ordered Hg0.5Zn0.5Se [P-4m2], p-type carriers
functional: r2SCAN + spin-orbit coupling
remark: The undoped crystal's own electrons and holes change the coefficient by 10 μV/K or more up to 10¹⁸ per cm³ at 600 K and up to 10¹⁹ at 900 K, and the second set's often at heavier doping and lower temperature too. Those values, of which some even have their sign reversed, hang on the gap, and on giving electrons and holes the same relaxation time. r2SCAN usually makes a gap too narrow. HSE06 gives these bands a gap of 0.79 eV
maximum power factor divided by relaxation time at 300 K: 6.5 ×10¹⁰ W/(m K² s)
maximum power factor divided by relaxation time at 600 K: 23 ×10¹⁰ W/(m K² s)
maximum power factor divided by relaxation time at 900 K: 48 ×10¹⁰ W/(m K² s)

half-Heusler LuNiSb [F-43m]
functional: r²SCAN
remark: without LO-TO splitting
highest-frequency Γ mode without LO–TO splitting: 190 cm-1

MnB2S4O16 [P21/c]
functional: r2SCAN+U
remark: without LO-TO splitting
highest-frequency Γ mode without LO–TO splitting: 1397 cm-1

MgCd2Se2S [Cmc21]
functional: r2SCAN and r2SCAN+rVV10
remark: signs depend on the cell's orientation
electronic contribution to the Pockels coefficient r33: -1.77 pm/V
electronic contribution to the Pockels coefficient r42: 0.94 pm/V
electronic contribution to the Pockels coefficient r23: 0.96 pm/V
electronic contribution to the Pockels coefficient r13: 0.91 pm/V
electronic contribution to the Pockels coefficient r51: 0.89 pm/V